Computed values

With PBEsol ΔSCF on r2SCAN+rVV10 geometries, we obtain for a surface Cu atom (bonded to 9 Cu, and to S of the adsorbate; level with the adsorbate-free surface's top heavy atom) beside intact adsorbed SF4 on bare Cu(111) (coverage 1.14 per nm²) (remark: its lab check passed, but had no case like this) an EB(Cu 2p3/2) (EF = 0, calibrated to one experimental line) of 933.01 eV and a XPS chemical shift of Cu 2p3/2 from the substrate component of 0.20 eV.